## CoNiSi4 [R-3m]
DFT (r2SCAN) results
magnetic moment per atom: 0.0 μ_B/atom

## Sr2SnB6S12 [Cc]
DFT (LDA) results
magnetic moment per atom: 0.0 μ_B/atom

## orthorhombic ThYB4C2 [Pmm2, no. 25]
DFT-PBEsol results
magnetic moment per atom: 0.0 μ_B/atom

## orthorhombic NbZrB2 [Amm2, no. 38]
DFT-PBE results
magnetic moment per atom: 0.0 μ_B/atom

## trigonal Cu2AcNaSb2 [P-3m1, no. 164]
DFT (r2SCAN) results
magnetic moment per atom: 0.0 μ_B/atom

## rhombohedral Ca3N2H4 [R-3m, no. 166]
r2SCAN+rVV10 results
magnetic moment per atom: 0.0 μ_B/atom

## TlHS [Pmc21]
vdW-DF-cx results
magnetic moment per atom: 0.0 μ_B/atom

## In2Sn17 [P1]
DFT (r2SCAN) results
magnetic moment per atom: 0.0 μ_B/atom

## trigonal BiLa3O6 [P-3m1, no. 164]
hybrid DFT (HSE06) results
magnetic moment per atom: 0.0 μ_B/atom

## TiWO4 [C2/m]
DFT (r2SCAN) results
magnetic moment per atom: 0.0 μ_B/atom

## cubic RhV3H [Pm-3m, no. 221]
r2SCAN+rVV10 results
magnetic moment per atom: 0.2 μ_B/atom

## tetragonal Cs3Ge2Cl7 [I4/mmm, no. 139]
r2SCAN+rVV10 results
magnetic moment per atom: 0.0 μ_B/atom

## K2SnGeH6 [P21/m]
r2SCAN+rVV10 results
magnetic moment per atom: 0.0 μ_B/atom

## Ho2Mo2C3 [C2/m]
DFT (r2SCAN) results
remark: 4f moments left out
magnetic moment per atom: 0.0 μ_B/atom

## LiBiTe2 [P4mm]
r2SCAN+D4 results
magnetic moment per atom: 0.0 μ_B/atom

## rhombohedral NbNaS3 [R3c, no. 161]
r2SCAN+rVV10 results
magnetic moment per atom: 0.0 μ_B/atom

## tetragonal Rb2O [P42/mnm, no. 136]
rev-vdW-DF2 results
magnetic moment per atom: 0.0 μ_B/atom

## cubic Sn2BrF3 [P213, no. 198]
DFT (r2SCAN) results
magnetic moment per atom: 0.0 μ_B/atom

## rhombohedral LuSr2SbO6 [R-3, no. 148]
DFT (r2SCAN) results
magnetic moment per atom: 0.0 μ_B/atom

## ThAu2As2 [P-3m1]
hybrid DFT (HSE06) results
magnetic moment per atom: 0.0 μ_B/atom

## rhombohedral ZrCl3 [R-3c, no. 167]
r2SCAN+D4 results
magnetic moment per atom: 0.0 μ_B/atom

## BaMgAsH [P3m1]
DFT (r2SCAN) results
magnetic moment per atom: 0.0 μ_B/atom

## hexagonal TaLiO2 [P63/mmc, no. 194]
DFT (r2SCAN) results
magnetic moment per atom: 0.0 μ_B/atom

## hexagonal Rh6LuSiAs3 [P-6m2, no. 187]
DFT (r2SCAN) results
magnetic moment per atom: 0.0 μ_B/atom

## rhombohedral HfGa2CdN4 [R3m, no. 160]
r2SCAN+rVV10 results
magnetic moment per atom: 0.0 μ_B/atom

## AgHg2In [P4/mmm]
DFT (r2SCAN) results
magnetic moment per atom: 0.0 μ_B/atom

## trigonal Nb6C7 [P-3m1, no. 164]
r2SCAN+rVV10 results
magnetic moment per atom: 0.0 μ_B/atom

## orthorhombic Ga13Nb5 [Cmmm, no. 65]
DFT (r2SCAN) results
magnetic moment per atom: 0.0 μ_B/atom

## orthorhombic KGe2N3 [Cmc21, no. 36]
hybrid DFT (HSE06) results
magnetic moment per atom: 0.0 μ_B/atom

## Mg3SbBr3 [Pm-3m]
r2SCAN+rVV10 results
magnetic moment per atom: 0.0 μ_B/atom

## monoclinic CaB2O4 [C2, no. 5]
r2SCAN+rVV10 results
magnetic moment per atom: 0.0 μ_B/atom

## orthorhombic PbCs2O3 [Cmcm, no. 63]
DFT (r2SCAN) results
magnetic moment per atom: 0.0 μ_B/atom